r2SCAN+rVV10 predicts that a shorted FeCAP made of (001)-oriented Pca21 Hf₀.₅Zr₀.₅O₂ and (111)-oriented, tantalum-terminated TaN electrodes (8 cation planes, ordered alloy model, TaN in the rock-salt structure strained to fit the film, abrupt interfaces with a single polar domain, P counted from cubic fluorite, 1/2 O taken out for each outermost cation at the top interface, polarized away from the top interface) (remark: not checked against measurements; an electrode reconstructed) has an out-of-plane internal field E_int in the film (positive if parallel to the polarization) of 3.2 MV/cm.
GGA-PBEsol gives layered hexagonal (held flat) Zn0.67Mg0.33O with Al on 12.5% of the cation sites and compensating vacancies on 6.25% of the cation sites (stress-free, one quasi-random Zn23Mg16Al6O48 cell) (remark: not checked against measurements) an energy above the wurtzite phase of 6.9 meV per formula unit.
r2SCAN-D4/SMD//B3LYP-D4 with no outer waters gives the aqueous conversion of [Cd(C4H4O6)(H2O)5] (capped trigonal prismatic, singlet, ligand bound by 1 alcohol OH and 1 carboxyl O, protonated at alcohol O and coordinated alcohol O) to [Cd(C4H4O6)(H2O)4] (octahedral, singlet, ligand bound by 2 carboxyl O, protonated at alcohol O ×2) (balanced by liquid water; ligand, in any protonation state: L-tartrate) (remark: not checked against measurements) a change in standard Gibbs free energy at 25 °C of -11.1 kJ/mol.
HSE06 hybrid DFT gives a Ga vacancy near the interface of HfO2 on GaN(0001) (1.6 Å into the GaN from interface 2, the N face, (000-1), of GaN against HfO2, at a site bonded to 4 N) (remark: one site in one model; a metastable level; includes a wider rearrangement of the stack; not converged with the cell's size; this method missed its lab check) a +3/+2 trap level above the GaN valence band edge of 0.90 eV, a depth of the (+3/+2) level below the GaN conduction band minimum of 2.31 eV, a thermodynamic transition level ε(+3/+2) relative to the valence band maximum of amorphous HfO₂ of 1.57 eV, a (+3/+2) charge transition level below the CBM of amorphous HfO₂ of 3.98 eV, a 0/-3 trap level above the GaN valence band edge of 2.44 eV and a -2/-3 trap level above the GaN valence band edge of 1.54 eV.
rev-vdW-DF2 gives the band of the bend of OH bonded to Hf and Si (one mode per cell) at the reacting site after the step B-O-H* + HfCl4 → B-O-HfCl3* + HCl (earlier: BCl3 binds at O-H and loses Cl as HCl, then H2O replaces the grafted group's Cl with OH, releasing HCl (twice)) on low-cristobalite SiO₂(101) (single-silanol coverage: 4.9 nm⁻²) (cell area 1.6 nm²) (remark: such values missed their lab check in r2SCAN+rVV10; the product may have lower forms) a harmonic vibrational frequency of 997 cm-1.
r2SCAN ΔSCF on r2SCAN+rVV10 geometries gives a surface O atom (bonded to 2 In, and to Ti of the adsorbate; 0.1 Å below the adsorbate-free surface's top heavy atom) beside reacted TiCl4 (split into Cl3Ti (on In and O) and Cl (on In)) on In₂O₃(111) (bixbyite, clean surface) (at a coverage of 0.56/nm²) (remark: its lab check passed, but had no case like this; other products may be lower) an O 1s BE (vs. E_vac of the adsorbate-free surface, one-point calibration to experiment) of 535.57 eV, a XPS chemical shift of O 1s from the substrate component of 0.63 eV, a ΔBE_initial(O 1s) vs. substrate peak of 0.61 eV and a final-state component of the O 1s CLS (referenced to the substrate line) of 0.02 eV.
HSE06 hybrid DFT predicts that Si_2O≡Si dangling bond near the Si(001)/HfO₂ interface (0.4 Å into the Si from interface 1, the upper (001) face of Si against HfO2, total charge 0, reaction: Si-F + H2O → Si-OH + HF) (remark: one path at one site in one model; an end point may not be fully relaxed; more than one step, with one saddle converged; not checked against measurements) has an ETS − EIS of 0.74 eV.
CCSD(T)//ωB97X-D3(BJ) predicts that the gas-phase ion-pair formation e⁻ + AlMe2(OtBu) → AlMe2⁺ + OtBu⁻ + e⁻ (remark: not checked against measurements) has a thermochemical threshold at 0 K of 9.47 eV.
HSE06 on r2SCAN geometries predicts that a metal with a share of the trapped electrons at interstitial H (charge -1; with two electrons trapped on metals) in amorphous InGaZnO4 (remark: such values missed their lab check; a learned potential made the glass; some sites may ionize in a larger cell; some sites aren't minima in HSE06; most sites include a lasting rearrangement of the glass; most sites are probably less stable than at charge +1) has a mean abs(C_Q) of ⁶⁷Zn for 24 sites with Zn as that atom of 23.7 MHz, a minimum magnitude of the ⁶⁷Zn quadrupolar coupling constant C_Q over 24 sites where that atom is Zn of 13.1 MHz, a largest absolute ⁶⁷Zn quadrupole coupling constant C_Q among 24 sites occupied by Zn of 47.7 MHz, a spread (1 s.d.) in the absolute value of the nuclear quadrupole coupling constant C_Q of ⁶⁷Zn among 24 sites where the atom is zinc of 8.5 MHz and a mean absolute value of C_Q(Zn-67) over the 20 sites bonded to 3 O of 23.9 MHz.
HISS + transition-state theory with r2SCAN prefactors gives H interstitial in 3:1:2 (In:Al:Zn) amorphous In-Al-Zn oxide (independent structural model 4 with 154 atoms) (remark: a learned potential made the glass; the activation energy is too high, to judge by measurements on In-Ga-Zn oxides) a log₁₀(D / cm² s⁻¹) in charge state +1 at 100 °C of -19.8, a log₁₀(D / cm² s⁻¹) in charge state +1 at 200 °C of -16.0, a log₁₀(D / cm² s⁻¹) in charge state +1 at 300 °C of -13.6 and a log₁₀(D / cm² s⁻¹) in charge state +1 at 400 °C of -11.9.
rev-vdW-DF2 gives the reaction Hf(CH3O)(MeCp)2(CH3)(g) + SiH4(g) → HfSi(s) + 2 cyclo[C(CH2)CHCHCHCH](g) + HCHO(g) + 3 H2(g) + CH4(g) (remark: this method missed its lab check, putting depositions too far uphill) an electronic energy change of the reaction, ΔE of 4.90 eV, a reaction Gibbs energy at 200 °C with all gaseous species at partial pressures of 1 bar of 1.21 eV, a reaction Gibbs energy at 300 °C with all gaseous species at partial pressures of 1 bar of 0.55 eV and a reaction Gibbs energy at 400 °C with all gaseous species at partial pressures of 1 bar of -0.11 eV.
HSE06 hybrid DFT predicts that Os on Al's site in wurtzite AlN (space group P63mc) (charge -1, spin 1, about C3v symmetry, nucleus: Al with 4 N at 1.87 to 1.93 Å, 3.27 Å from the atom with the most spin, mean of 3 alike) (remark: the isotropic part lacks core polarization) has a smallest-magnitude principal component of A(²⁷Al) of 4.64 MHz, an intermediate-magnitude principal value of the ²⁷Al hyperfine tensor of 4.88 MHz and a largest-magnitude principal value of the ²⁷Al hyperfine tensor of 6.19 MHz.
ωB97M-V/C-PCM//B3LYP-D4 gives HF₂⁻-induced splitting of TaO(OH)₂-OTaO(OH)₂ (Ta₂O₅ model cluster) at its Ta–O bond under aqueous conditions (6 extra explicit H2O, [etchant] = 1 M, incoming ligand coordinates to the metal first) (remark: this method missed its lab check; the change with temperature is unreliable; rough, as its top isn't a saddle; the metal has fewer neighbors than in many solids, so may react far more easily than its film; the metal may hold too few waters; ωB97M-V's barriers on metals are below measured ones; forms with a further bridge, which can be much lower, were left out) a log10 of the per-bond transition state theory rate in s⁻¹ at 80 °C in 1 M etchant of -0.6.
LAK on r2SCAN geometries gives an O atom (bonded to 1 In and 3 Zn; 3.44 Å from the defect) at an O vacancy with one H 2.7 Å away (charge -1; as H on metal; the missing O was bonded to 4 Zn; the metals nearest to the vacant site are Zn at 1.6 Å, Zn at 1.7 Å, Zn at 1.7 Å, Zn at 2.8 Å and Zn at 3.1 Å) in amorphous ternary oxide containing indium and zinc in a mole ratio of 1 to 5 (remark: such values missed their lab check; a learned potential made the glass; metals trap two of the electrons, and in HSE06 such forms are almost never as stable as charge +1) a ¹⁷O C_Q of 1.81 MHz.
LAK on r2SCAN geometries predicts that an O atom (bonded to 1 In and 2 Ga; 3.00 Å from the defect) at interstitial H (charge -1; as a hydroxyl; nearest metals Ga at 2.5 Å, In at 2.6 Å, Zn at 2.6 Å, Zn at 3.0 Å and In at 3.1 Å) in amorphous multicomponent oxide with In, Ga and Zn cations in a mole ratio of 3:2:1 (remark: such values missed their lab check; a learned potential made the glass; it may ionize in a larger cell; metals trap two of the electrons, and in HSE06 such forms are almost never as stable as charge +1; includes a lasting rearrangement of the glass; the sign means little, as η is near 1) has a ¹⁷O C_Q of -3.94 MHz.
HSE06 on r2SCAN geometries gives interstitial Zn at the core of the pure-edge Lomer dislocation with Ga core atoms in gallium monoarsenide (space group F-43m) (Burgers vector 1/2⟨110⟩, line along ⟨110⟩, glide plane (001), core structure: 5/7 ring, one defect per 16.0 Å of line) (remark: the same calculation in r2SCAN missed its lab check in Si; may be much too strong, as the cell's other dislocations add to the shear; includes the potential of a charged line, which depends on the cell; the crystal between the cell's cores is strongly sheared) a defect–dislocation binding energy for q = +2, positive for attraction of 1.44 eV.